Computed values

Ba2Rh (space group P-3m1) was studied in PET-OMAD-S (machine-learned potential) (remark: without LO-TO splitting), where its top zone-centre optical mode equals 164 cm^-1.

Within rVV10, NbWSe₄ (space group Pmma) is found to have a density of electronic states g(E) within roughly 0.4 eV on either side of the Fermi level of 0.524 states/eV per atom, a shear modulus (VRH average) of 26.98 GPa, a polycrystalline Young's modulus (Hill) of 68.47 GPa, a maximum zone-centre vibrational frequency of the computational cell of 294.1 cm^-1 and a ν_VRH of 0.269.

LaCo₂BP (space group I4mm) was studied in r2SCAN+rVV10, where its density of electronic states g(E) within roughly 0.4 eV on either side of the Fermi level equals 0.560 states/eV per atom.

YMg₇C₈N₁₆ (space group P2/m) (two solute atoms far from each other) was studied in LDA, where its calculated maximum bandgap in the neighbourhood of the Fermi energy equals 3.271 eV and its calculated energy gap between occupied and unoccupied states equals 0.000 eV.